Calculated properties

HSE06 predicts that hexagonal GaPdHf (P-62m) (remark: without LO-TO splitting) has a highest-frequency Γ mode without LO–TO splitting of 215 1/cm.
BEEF-vdW predicts that Hg2Mg4SeTe5 (P3m1) (remark: doubtful: the gap is so narrow that the bands may be inverted) has a harmonic average of the effective mass of holes over crystal directions of 0.106 m₀.
EAM (force field) predicts that orthorhombic Ni4PdCo2Pt (Pmmm) (uniaxially strained by -1% along [100]) has an average volume per atom of 11.8 Å³/atom.
r²SCAN gives tetragonal In3PAs2 (P4/mmm) (at the lattice parameters of In3PSb2) a near-Fermi-level density of states (DOS, window half-width ≈ 0.2 eV) of 0.644 states/eV per atom.
r²SCAN predicts that cubic Co21Mn2B6 (Fm-3m) (+1.5% isotropic strain within the (001) plane) has a near-Fermi-level density of states (DOS, window half-width ≈ 0.4 eV) of 0.911 states/eV per atom, a spin polarization around the Fermi energy of -54.32 % and a largest single-site spin moment (m_max) of 3.587 μ_B.
MACE-MPA-0 (machine-learned potential) predicts that orthorhombic PtPdRh6 (Cmmm) has a lowest zone-center optical phonon frequency (negative if imaginary) of 101.7 1/cm.
HSE06 gives tetragonal In3P2As (P-4m2) (ordering with P-4m2 symmetry, 22% of pairs unlike) a calculated band gap of 1.01 eV.
GGA-PBEsol predicts that TiTaCo4Ir2 (Pmm2) has a crystallographic density D_x of 14.18 g/cm^3, an average nearest-neighbor distance of 2.540 Å, a lattice parameter a of 3.701 Å, a cell parameter along the b axis of 3.713 Å, a unit cell dimension c of 7.232 Å and an average of the 12 shortest interatomic distances from the Ir site of 2.633 Å.
LDA gives trigonal Sn3ZrS5Te3 (P3m1) a near-Fermi-level density of states (DOS, window half-width ≈ 0.4 eV) of 0.268 states/eV per atom.
GGA-PBEsol predicts that orthorhombic FeMnGe (Pmmn) (pressurized to 4 GPa) has an average volume per atom of 12.3 Å³/atom.
SevenNet-0 (machine-learned potential) predicts that hexagonal Mg3S2Te (P63mc) has an elastic constant C44 of 14.96 GPa, a Hill-averaged Poisson ratio of 0.336, a longitudinal wave velocity of the polycrystalline aggregate of 4.860 km s⁻¹, a polycrystalline transverse sound velocity of 2.415 km s⁻¹ and a Debye temperature from elastic constants of 270.6 K.
HSE06+D3 predicts that TeI4 (I41/amd) (+1.2% biaxial strain in the (001) plane) has a strain energy of 0.154 meV atom⁻¹ and an average of the two in-plane principal stresses (tension taken as positive) of 0.093 GPa.
TM predicts that orthorhombic IrY4Se3 (Cmmm) (at the lattice parameters of Y4IrS3) has a near-Fermi-level density of states (DOS, window half-width ≈ 0.2 eV) of 0.602 states/eV per atom.
HSE12s+SOC predicts that RuPd3Ir2Si3 (Ima2) has a near-Fermi-level density of states (DOS, window half-width ≈ 0.4 eV) of 0.474 states/eV per atom.
vdW-DF3-opt1 predicts that rhombohedral Nb2CSe2 (R-3m) has a calculated band gap of 0.00 eV.
r²SCAN gives Ba3Ga2O6 (I4/mmm) an electron effective mass m* of 0.38 m₀.
HSE06 gives tetragonal Hg2SiSe4 (I-42m) (at the lattice parameters of Hg2SiS4) a bulk modulus B of 50 GPa.
MACE-MPA-0+D3(BJ) (machine-learned potential) gives monoclinic Al6As5Sb (Pm) (remark: without LO-TO splitting) a highest-frequency Γ mode without LO–TO splitting of 360 1/cm.
PBEsol+DMFT predicts that cubic Co2TaMg (Fm-3m) has a maximum PM-phase persistent d-shell moment of 0.362 μ_B, a maximum instantaneous local moment of a d shell of 1.427 μ_B and a quasiparticle mass renormalization of 1.640.
r²SCAN gives monoclinic AgPAsN (C2) (ordering with C2 symmetry, 50% of pairs unlike) an average volume per atom of 17.0 Å³/atom.
SCAN0 predicts that monoclinic SnSi5 (P2/c) (at the lattice parameters of GeSi5) has a calculated min. direct gap of 1.392 eV.
rVV10 gives triclinic C6F8O4 (P-1) (uniaxially strained by +1.5% along [100]) a strain energy of 0.153 meV atom⁻¹ and a longitudinal stress in uniaxial tension (+) or compression (−) of 0.268 GPa.
r²SCAN predicts that trigonal Mg7HgS6Se2 (P3m1) has a formation energy of -1.42 eV atom⁻¹.
PET-MAD-S 1.6 (machine-learned potential) predicts that rhombohedral Sn2CdAs2 (R-3m) has a bulk modulus B of 49 GPa.
r²SCAN gives trigonal Al6CuAgNi2 (P3m1) a near-Fermi-level density of states (DOS, window half-width ≈ 0.2 eV) of 0.189 states/eV per atom.
r²SCANh predicts that tetragonal NbAlSr2O6 (P4/mmm) (ordering with P4/mmm symmetry, 67% of pairs unlike) has a calculated band gap of 3.52 eV.
r²SCAN gives TiMoInC (P63mc) an elastic constant C33 of 286.8 GPa, an elastic constant C44 of 107.3 GPa, a Hill-averaged Poisson ratio of 0.231, a longitudinal wave velocity of the polycrystalline aggregate of 6.297 km s⁻¹, a polycrystalline transverse sound velocity of 3.723 km s⁻¹ and a Debye temperature from elastic constants of 501.9 K.
PBEsol+SOC predicts that orthorhombic CoMoW (Imm2) has a calculated band gap of 0.00 eV.
r²SCAN gives rhombohedral ScAuO2 (R-3m) a harmonic average of the effective mass of holes over crystal directions of 0.405 m₀.
GGA-PBEsol gives Ca5Ga2As4 (Cmce) a formation energy of -0.81 eV atom⁻¹.
LDA gives hexagonal RhAuO2 (P63/mmc) a harmonic average of the effective mass of holes over crystal directions of 3.811 m₀.
rVV10 gives triclinic C22H12N2O2S (P-1) (pressurized to 1.5 GPa) a calculated min. direct gap of 0.748 eV.